Computed values

SG4 gives Ag3Cu (space group P63/mmc) a density of states within about 0.2 eV of the Fermi level of 0.315 states/eV per atom.

GGA-PBEsol predicts that W3SiGe5 (space group C2) has a formation energy of 0.0 eV/atom.

DFT-LDA gives a neutral Te vacancy (V_{Te}) in Ti5Te4 (space group I4/m) (27-atom supercell) a density of states within about 0.4 eV of the Fermi level of 1.048 states/eV per atom.

GGA-PBEsol predicts that Sc substituting for Ti in MoSi2-type Ti2Pd (space group I4/mmm) (1 in 18) has a density of states within about 0.4 eV of the Fermi level of 0.779 states/eV per atom.

DFT-LDA predicts that the ordered Sr1.5Ca0.5Zn (110) surface (space group P4mm) (10.9 Å slab) has a density of states within about 0.2 eV of the Fermi level of 1.008 states/eV per atom.

HSE predicts that Pd substituting for Ta in theta-TaN (space group P-6m2) (1 in 18) (remark: doubtful: the cell isn't fully relaxed) has a density of states within about 0.4 eV of the Fermi level of 0.092 states/eV per atom.

GGA-PBEsol predicts that HfZr2C2N (space group P3m1) has a density of states within about 0.4 eV of the Fermi level of 0.184 states/eV per atom.

r2SCAN+D3(BJ) gives ordered Hg0.5Zn0.5Se0.25Te0.75 (space group P3m1) a calculated band gap of 0.0 eV.

GGA-PBEsol gives the RaAs2O6 (11-20) surface (space group P-31m) (9.9 Å slab) (remark: doubtful: the cell isn't fully relaxed) an ionization energy of 6.9 eV.

r2SCAN+D3(BJ) gives ordered Hf0.25Zr0.5Ti0.25Se2 (space group C2/m) an energy of mixing from Hf3TiSe8 and Zr3TiSe8 in the R-3m structure of 0.422 meV/atom.

r²SCAN gives S substituting for Cl in CsCdCl2Br (space group P4/mmm) (1 in 12) (remark: doubtful) a calculated widest gap near the Fermi level of 0.993 eV.

HSE gives the AcCuF6 (11-20) surface (space group R-3m) (7.1 Å slab) a surface energy of 0.3 J/m2.